At the r²SCAN+rVV10 level, tetragonal Ca4As2O (001) covered by cubic Ta (100) (remark: this method failed a lab check: work of separation) shows a work of separation per unit area of 1.24 J m-2.
According to r²SCAN+rVV10, Cmc21 SrBi2Ta2O9(100) on Pnma Sb2S3(100) has a work of separation per unit area of 0.42 J m-2, a shortest interatomic distance across the interface of 2.14 Å and a dipole potential step across the interface of -0.12 eV.